DFT results

ordered W0.875Mo0.125 [Im-3m]
functional: r2SCAN
second-largest principal plasma energy ħω_p as a fraction of the largest: 1
solar absorptance αs (flat surface): 38 %
daylight transmittance at a film thickness of 200 nm: 0.00 %
negative of the ratio of the real to the imaginary part of the permittivity at 555 nm: 0.00
reflectance R at λ = 555 nm: 56 %
polarization contrast in reflectance at 555 nm: 0 points

HgCd2 [I4/mmm]
functional: r2SCAN
second-largest principal plasma energy ħω_p as a fraction of the largest: 1
solar absorptance αs (flat surface): 19 %
daylight transmittance at a film thickness of 10 nm: 15 %
negative of the ratio of the real to the imaginary part of the permittivity at 350 nm: 3.17
reflectance R at λ = 350 nm: 84 %
polarization contrast in reflectance at 350 nm: 7 points

alpha-Fe6Ga5
functional: r2SCAN
second-largest principal plasma energy ħω_p as a fraction of the largest: 0.98
solar absorptance αs (flat surface): 40 %
daylight transmittance at a film thickness of 10 nm: 22 %
negative of the ratio of the real to the imaginary part of the permittivity at 633 nm: 0.08
reflectance R at λ = 633 nm: 57 %
polarization contrast in reflectance at 633 nm: 4 points

Zr6C5 [C2/m]
functional: r2SCAN
second-largest principal plasma energy ħω_p as a fraction of the largest: 0.91
solar absorptance αs (flat surface): 54 %
daylight transmittance at a film thickness of 10 nm: 29 %
negative of the ratio of the real to the imaginary part of the permittivity at 633 nm: 0.00
reflectance R at λ = 633 nm: 43 %
polarization contrast in reflectance at 633 nm: 3 points

Bi8Se9 [R-3m]
functional: r2SCAN+rVV10
remark: only rough, in a semimetal
second-largest principal plasma energy ħω_p as a fraction of the largest: 1

TmMgSn [I4/mmm]
functional: r2SCAN
second-largest principal plasma energy ħω_p as a fraction of the largest: 1
solar absorptance αs (flat surface): 50 %
daylight transmittance at a film thickness of 10 nm: 26 %
negative of the ratio of the real to the imaginary part of the permittivity at 633 nm: 0.00
reflectance R at λ = 633 nm: 44 %
polarization contrast in reflectance at 633 nm: 8 points

FeSiB [Cmcm]
functional: r2SCAN
second-largest principal plasma energy ħω_p as a fraction of the largest: 0.96
solar absorptance αs (flat surface): 46 %
daylight transmittance at a film thickness of 10 nm: 29 %
negative of the ratio of the real to the imaginary part of the permittivity at 300 nm: 0.00
reflectance R at λ = 300 nm: 47 %
polarization contrast in reflectance at 300 nm: 6 points

RbSn2Sb2 [R-3m]
functional: r2SCAN+rVV10
second-largest principal plasma energy ħω_p as a fraction of the largest: 1
solar absorptance αs (flat surface): 57 %
daylight transmittance at a film thickness of 10 nm: 31 %
negative of the ratio of the real to the imaginary part of the permittivity at 633 nm: 0.00
reflectance R at λ = 633 nm: 41 %
polarization contrast in reflectance at 633 nm: 1 points

Fe5Co3 [Im-3m]
functional: r2SCAN
second-largest principal plasma energy ħω_p as a fraction of the largest: 1
solar absorptance αs (flat surface): 38 %
daylight transmittance at a film thickness of 10 nm: 24 %
negative of the ratio of the real to the imaginary part of the permittivity at 633 nm: 0.03
reflectance R at λ = 633 nm: 53 %
polarization contrast in reflectance at 633 nm: 0 points

SrYPd [P21/c]
functional: r2SCAN
second-largest principal plasma energy ħω_p as a fraction of the largest: 0.84
solar absorptance αs (flat surface): 44 %
daylight transmittance at a film thickness of 10 nm: 39 %
negative of the ratio of the real to the imaginary part of the permittivity at 633 nm: 0.51
reflectance R at λ = 633 nm: 60 %
polarization contrast in reflectance at 633 nm: 6 points

YScZn [Pnma]
functional: r2SCAN+rVV10
remark: only rough, in a semimetal
second-largest principal plasma energy ħω_p as a fraction of the largest: 0.95

Na2InBi5 [I4/mmm]
functional: r2SCAN
second-largest principal plasma energy ħω_p as a fraction of the largest: 1
solar absorptance αs (flat surface): 20 %
daylight transmittance at a film thickness of 10 nm: 21 %
negative of the ratio of the real to the imaginary part of the permittivity at 532 nm: 1.26
reflectance R at λ = 532 nm: 76 %
polarization contrast in reflectance at 532 nm: 13 points

Ti2NbBi [P42/mmc]
functional: r2SCAN+rVV10
second-largest principal plasma energy ħω_p as a fraction of the largest: 1
solar absorptance αs (flat surface): 42 %
daylight transmittance at a film thickness of 10 nm: 21 %
negative of the ratio of the real to the imaginary part of the permittivity at 633 nm: 0.03
reflectance R at λ = 633 nm: 58 %
polarization contrast in reflectance at 633 nm: 5 points

LaC [P-1]
functional: r2SCAN
second-largest principal plasma energy ħω_p as a fraction of the largest: 0.72
solar absorptance αs (flat surface): 52 %
daylight transmittance at a film thickness of 10 nm: 55 %
negative of the ratio of the real to the imaginary part of the permittivity at 633 nm: 0.40
reflectance R at λ = 633 nm: 51 %
polarization contrast in reflectance at 633 nm: 30 points

Cu2TeS2 [C2/m]
functional: r2SCAN+rVV10
second-largest principal plasma energy ħω_p as a fraction of the largest: 0.86
solar absorptance αs (flat surface): 51 %
daylight transmittance at a film thickness of 200 nm: 0.00 %
negative of the ratio of the real to the imaginary part of the permittivity at 555 nm: 0.23
reflectance R at λ = 555 nm: 53 %
polarization contrast in reflectance at 555 nm: 48 points

Co5GaB2 [Immm]
functional: r2SCAN
second-largest principal plasma energy ħω_p as a fraction of the largest: 0.89
solar absorptance αs (flat surface): 43 %
daylight transmittance at a film thickness of 10 nm: 26 %
negative of the ratio of the real to the imaginary part of the permittivity at 300 nm: 0.00
reflectance R at λ = 300 nm: 40 %
polarization contrast in reflectance at 300 nm: 10 points